Simulation summary

| Compound | Symmetry | System | Theory | Remark | Result |
|---|---|---|---|---|---|
| amorphous SiO2 capped with amorphous HfO2 | - | Hf atom (bonded to 7 O at 2.02 to 2.71 Å; bonded to the added O; 1.6 Å into the amorphous HfO2 from the interface) at interstitial O (charge 0; 1.8 Å into the amorphous HfO2 from the interface) in a stack | PBEsol ΔSCF on HSE06 geometries | atoms' shifts narrowly missed their lab check; one small model of the interface; includes a wider rearrangement of the stack; atoms move off their sites; the frozen core made Hf's shifts 21% too large in test molecules | hafnium 4f binding energy minus its average over the interior of the amorphous HfO2 lacking the defect -0.03 eV; initial-state component of the Hf 4f binding-energy shift, referenced to the average peak position inside the pristine a-HfO2 -0.12 eV; total minus initial-state Hf 4f BE shift, both measured from the mean line inside the amorphous HfO2 with the defect absent 0.09 eV |
| alpha-quartz SiO2 | P3221 | Hf on Si's site next to interstitial K, charge +1, atom: Hf with 4 O at 1.91 to 1.97 Å, part of the defect | PBEsol ΔSCF on r²SCAN geometries | such values missed their lab check, which had only other elements; the frozen core may make Hf's shifts 10 to 20% too large | ΔEB(Hf 4f) relative to Hf_Si (q = 0) 0.84 eV |
| amorphous Hf0.5Zr0.5O2 on amorphous SiO2 | - | Hf atom (bonded to 6 O at 1.97 to 2.51 Å; 2.6 Å from the defect's centre; 0.7 Å into the amorphous Hf0.5Zr0.5O2 from the interface) at an O vacancy (charge +2; 2.7 Å into the amorphous Hf0.5Zr0.5O2 from the interface) in a stack | r²SCAN ΔSCF on HSE06 geometries | atoms' shifts narrowly missed their lab check; one small model of the interface; includes a wider rearrangement of the stack; atoms move off their sites; the frozen core made Hf's shifts 21% too large in test molecules | hafnium 4f binding energy minus its average over the interior of the amorphous Hf0.5Zr0.5O2 lacking the defect 0.88 eV |
| alpha-Al2O3 | - | hafnium-lanthanum pair (Hf_Al–La_Al), charge +1, atom: Hf with 6 O at 2.01 to 2.07 Å, part of the defect | HSE06 ΔSCF on r²SCAN geometries | such values missed their lab check, which had only other elements; the frozen core may make Hf's shifts 10 to 20% too large | ΔEB(Hf 4f) relative to Hf_Al (q = +1) -0.33 eV |